* Pb4NiRh [I422]: LDA average DOS within approximately ±0.4 eV of the Fermi level 0.568 states/eV per atom
* CuNi [Pm-3m], Ge atom occupying a Cu lattice site (Ge_Cu), dopant: Ge, 12.5%: PBE average DOS within approximately ±0.4 eV of the Fermi level 0.680 states/eV per atom
* ordered Hf0.5Ti0.5B2 [P6/mmm], vanadium atom occupying a Ti lattice site, 1 of 4 replaced: PBEsol average DOS within approximately ±0.4 eV of the Fermi level 0.176 states/eV per atom
* elemental rhodium, neutral interstitial B atom (B_i), supercell of 27 atoms: optB88-vdW average DOS within approximately ±0.4 eV of the Fermi level 1.375 states/eV per atom
* Ti6CN5 [P-1], neutral N vacancy (V_N) (site 3 of 3), supercell of 24 atoms: PBEsol average DOS within approximately ±0.4 eV of the Fermi level 0.378 states/eV per atom
* MoNbS2Se2 [P-6m2], Sb atom occupying a Mo lattice site (Sb_Mo), 1 of 4 replaced: GFN1-xTB (tight binding) (remark: doubtful: it relaxed to a cell whose proportions differ from the given one's by over 8%) average DOS within approximately ±0.4 eV of the Fermi level 0.761 states/eV per atom
* Nb2W2SeS3Te4 [P3m1]: optB88-vdW (remark: doubtful: the average over energy may be far from the value at the Fermi level itself, and can even change the other way) average DOS within approximately ±0.4 eV of the Fermi level 0.454 states/eV per atom
* ReMoS2Te2 [Imm2]: LDA average DOS within approximately ±0.4 eV of the Fermi level 0.428 states/eV per atom